First-principles data

Compound & Symmetry & Case & Functional & Remark & Lattice thermal conductivity at 300 K (with only the defect's mass change) [W/(m K)] & Lattice thermal conductivity at 300 K (with only the defect's force-constant change) [W/(m K)] \\
\hline
3C-SiC & #216 & H$_{C}$, neutral charge state, spin S = 1/2, off-site relaxation of hydrogen, concentration 1x10^20 cm^-3 & HSE06 (partly with r2SCAN force constants) + T-matrix and Boltzmann transport & the same calculation in r2SCAN missed its lab check; leaves out scattering by the defect's spin or reorientation; may not be converged in the phonon mesh; from a small supercell, whose images affect the defect strongly & 511 & 178 \\
cubic diamond (C) & - & N$_{C}$, uncharged, spin moment 1 μ$_B$ per defect, 1e20 defects per cm³ & r2SCAN + T-matrix and Boltzmann transport & this method missed its lab check; leaves out scattering by the defect's spin or reorientation & 2230 & 1150 \\